DFT-PBEsol predicts that HfTiRh6In4 (Amm2) (+1% biaxial strain in the (001) plane) has a volume of 16.2 Å³ per atom.
DFT (LDA) gives Pb3SnSeTe3 (R3m) (remark: doubtful: the gap is so narrow that the bands may be inverted) a mean electron mass of 0.11 electron masses.